Simulation summary

Q: What does HSE06 give for the (010) surface of LuMoO4 (space group C2/c) (ending in 2 O over Lu, from the bulk band edges)?
A: The VBM depth below vacuum is 6.18 eV.

Q: What does HSE06 give for a (0 1 0) slab of C24H22Na2O12P4 (space group P-1) (O (out of CO) termination above H, from the bulk band edges)?
A: The VBM depth below vacuum is 7.21 eV.

Q: What does HSE06 give for a (1 0 1) slab of CO2 (space group P4_2/mnm) (O termination above C, from the bulk band edges)?
A: The VBM depth below vacuum is 9.83 eV.

Q: What does r2SCAN give for a (1 0 -1) slab of Al2Fe3Si3 (space group P-1) (FeAl termination above Si, from the bulk band edges)?
A: The VBM depth below vacuum is 4.27 eV.

Task: estimate the r2SCAN+rVV10 result for a (1 0 0) slab of C21H13CdNO4 (space group P-1) (H (out of C2H) termination above 2 C (out of C2H) and C2OH, from the bulk band edges).
Answer: VBM depth below vacuum 6.27 eV

Q: What does r2SCAN give for a (1 0 0) slab of half-Heusler FeNbSb (a half layer of Fe termination above NbSb, from the bulk band edges)?
A: The VBM depth below vacuum is 4.06 eV.

Q: What does HSE06 give for a (1 1 1) slab of AlO4W (space group Cmmm) (2 O termination above AlW, from the bulk band edges)?
A: The VBM depth below vacuum is 5.42 eV.

Task: estimate the r2SCAN+U result for the (100) surface of K4Fe2O5 (space group P21/c) (ending in K over O, from the bulk band edges).
Answer: VBM depth below vacuum 3.53 eV